DFT results

Substitutional oxygen (OGe) in Ge (q = -1, S = 1/2, O displaced into an interstitial-vacancy-like configuration, defect density 1e20 cm⁻³, without electron-phonon scattering) was studied in r2SCAN + T-matrix and Boltzmann transport (remark: this method missed its lab check on dopants that give free carriers; leaves out scattering by the defect's spin or reorientation; rough, as an atom is too loosely held to be harmonic), where its κ_lat(200 K) equals 28.7 W/m·K, its κ_lat(400 K) equals 18.6 W/m·K and its κ_lat(600 K) equals 14.1 W/m·K.
Interstitial hydrogen (H_i) in m-ZrO2 (q = +1, defect density 1×10²⁰ cm⁻³, without phonon-carrier scattering, orientational average) was studied in r2SCAN + T-matrix and Boltzmann transport (remark: this method missed its lab check on dopants that give free carriers; the defect's scattering is probably a little low; the host's anharmonic force constants fit less well than usual), where its κ_lat(200 K) equals 16.4 W/m·K, its κ_lat(400 K) equals 7.76 W/m·K and its κ_lat(600 K) equals 5.35 W/m·K.
Within PBEsol (partly with r2SCAN force constants) + T-matrix and Boltzmann transport, a substitutional tantalum impurity at the aluminum site (TaAl) in AlN (neutral defect with 2 unpaired electrons, concentration 1 × 10²⁰ cm⁻³, directionally averaged) (remark: the same calculation in r2SCAN missed its lab check; leaves out scattering by the defect's spin or reorientation) is found to have a κ_lat(200 K) of 117 W/m·K, a κ_lat(400 K) of 79.4 W/m·K and a κ_lat(600 K) of 60.0 W/m·K.
monoclinic HfO2 (space group No. 14) (mean over all directions) was studied in PBEsol (partly with r2SCAN force constants) + Boltzmann transport (3- and 4-phonon and isotope scattering) (remark: not checked against measurements; the host's anharmonic force constants fit less well than usual), where its κ_lat(200 K) equals 22.1 W/m·K, its κ_lat(300 K) equals 13.1 W/m·K, its κ_lat(400 K) equals 9.51 W/m·K and its κ_lat(600 K) equals 6.29 W/m·K. Experiment gives it a thermal conductivity of 1.14 W/(m K) (monoclinic).